DFT results

Calculations on the (010) surface plane of Ga2BiSbO8 (Cmmm) (10.0 Å film) with DFT (PBEsol) yield an E_vac − E_VBM of 7.59 eV.
With DFT (PBEsol), we obtain for the (11-20) surface plane of MgTi3O6 (R-3) (7.7 Å film) an E_vac − E_VBM of 4.08 eV.